At the PBEsol+SOC level, AgTmS2 in R-3m shows a magnetic moment of 0.40 μ_B/atom.

At the optB86b-vdW level, Fe6GaCd in P4/mmm (keeping the Fe6GaIn lattice) shows a magnetic moment of 1.81 μ_B/atom.

According to PBEsol, MoPO4 in Cmcm (at 15 GPa) (remark: not the ground state) has a magnetic moment of 0.50 μ_B/atom.

At the r2SCAN level, RhNi3Cu4 in I4/mmm (at 15 GPa) shows a magnetic moment of 0.23 μ_B/atom.

At the PBEsol level, RuCo5Cu2 in P-6m2 shows a magnetic moment of 1.01 μ_B/atom.

According to PBEsol, Fe3Ir13 in Amm2 has a magnetic moment of 0.39 μ_B/atom.

According to r2SCAN, CrCu3 in I4/mmm (keeping the CrAu3 lattice) has a magnetic moment of 0.00 μ_B/atom.

At the WC level, CoFeBi2O8 in Cmmm ((100)-plane biaxial strain: +1.5%) (remark: doubtful: the result may owe much to the strain of another method's geometry) shows a magnetic moment of 0.39 μ_B/atom.

According to r2SCAN, MgPbMn2Te4 in R3m (on the lattice of MgHgMn2Te4) has a magnetic moment of 1.25 μ_B/atom.

At the rev-vdW-DF2 level, Mg2MnCl6 in C2/m (FM state) shows a magnetic moment of 0.56 μ_B/atom.

At the PBEsol level, Ca2MgRhO6 in R-3 shows a magnetic moment of 0.23 μ_B/atom.

According to PBEsol+U, Na2UF6 in P321 has a magnetic moment of 0.22 μ_B/atom.

At the HSE06 level, Ca2MnBiO6 in C2/m (-0.8% strain applied along the [010] axis) shows a magnetic moment of 0.36 μ_B/atom.

At the LDA level, CoNiAgCu in Pmm2 (-0.5% strain applied along the [001] axis) shows a magnetic moment of 0.47 μ_B/atom.

At the PBEsol level, Fe8GaP4 in I4/m shows a magnetic moment of 0.71 μ_B/atom.

At the HSE06 level, Cr2Pt2AgAu3 in Fmmm shows a magnetic moment of 1.08 μ_B/atom.